{"formula": "4H-SiC:Ga (P63mc, [Ga] = 1.3×10²¹ cm⁻³, 2.78% of C sites)", "case": "charge-neutral periodic doping, hexagonal site bonded to 4 silicon atoms, cell fixed to the undoped r2SCAN lattice, dopant site symmetry 3m, no spin-orbit interaction", "xc": "r2SCAN meta-GGA", "remark": "not checked against measurements; another form is close in energy, and other methods may prefer it; the valence band edge is ill-defined", "calculated mean energy of the third-lowest minority-spin impurity band in the gap (above the valence band edge) [eV]": 1.36, "calculated bottom of the third-lowest minority-spin impurity band in the gap (above the valence band edge) [eV]": 1.00, "calculated top of the third-lowest minority-spin impurity band in the gap (above the valence band edge) [eV]": 1.64, "filling of the third-lowest minority-spin impurity band in the gap [%]": 26, "share on Ga of the third-lowest minority-spin impurity band in the gap [%]": 31, "share on Ga's neighbors of the third-lowest minority-spin impurity band in the gap [%]": 25}
{"formula": "4H-SiC (P63mc) with Ga on 6.25% of the C sites (3.0×10²¹ cm⁻³)", "case": "periodic array of neutral dopants, site beside 4 Si (hexagonal), at the undoped r2SCAN lattice, site symmetry 3m, no spin-orbit coupling", "xc": "HSE06 on r²SCAN geometries", "remark": "not checked against measurements; another form is close in energy, and other methods may prefer it; the valence band edge is ill-defined", "calculated mean energy of the third-lowest minority-spin impurity band in the gap (above the valence band edge) [eV]": 2.30, "calculated bottom of the third-lowest minority-spin impurity band in the gap (above the valence band edge) [eV]": 1.09, "calculated top of the third-lowest minority-spin impurity band in the gap (above the valence band edge) [eV]": 3.13, "filling of the third-lowest minority-spin impurity band in the gap [%]": 22, "share on Ga of the third-lowest minority-spin impurity band in the gap [%]": 37, "share on Ga's neighbors of the third-lowest minority-spin impurity band in the gap [%]": 32}
{"formula": "4H-SiC:Sb (P63mc, [Sb] = 3.0×10²¹ cm⁻³, 6.25% of C sites)", "case": "charge-neutral periodic doping, hexagonal site bonded to 4 silicon atoms, cell fixed to the undoped r2SCAN lattice, dopant site symmetry 3m, no spin-orbit interaction", "xc": "LAK on r²SCAN geometries", "remark": "not checked against measurements; another form is close in energy, and other methods may prefer it; the valence band edge is ill-defined", "calculated mean energy of the third-lowest minority-spin impurity band in the gap (above the valence band edge) [eV]": 2.23, "calculated bottom of the third-lowest minority-spin impurity band in the gap (above the valence band edge) [eV]": 1.75, "calculated top of the third-lowest minority-spin impurity band in the gap (above the valence band edge) [eV]": 2.71, "filling of the third-lowest minority-spin impurity band in the gap [%]": 18, "share on Sb of the third-lowest minority-spin impurity band in the gap [%]": 19, "share on Sb's neighbors of the third-lowest minority-spin impurity band in the gap [%]": 29}
{"formula": "GaN (P63mc) with Ge on 2.78% of the N sites (1.2×10²¹ cm⁻³)", "case": "periodic array of neutral dopants, at the undoped r2SCAN lattice, no spin-orbit coupling", "xc": "TASK on r²SCAN geometries", "remark": "not checked against measurements; the valence band edge is ill-defined", "calculated mean energy of the third-lowest minority-spin impurity band in the gap (above the valence band edge) [eV]": 1.43, "calculated bottom of the third-lowest minority-spin impurity band in the gap (above the valence band edge) [eV]": 1.30, "calculated top of the third-lowest minority-spin impurity band in the gap (above the valence band edge) [eV]": 1.62, "filling of the third-lowest minority-spin impurity band in the gap [%]": 13, "share on Ge of the third-lowest minority-spin impurity band in the gap [%]": 31, "share on Ge's neighbors of the third-lowest minority-spin impurity band in the gap [%]": 25}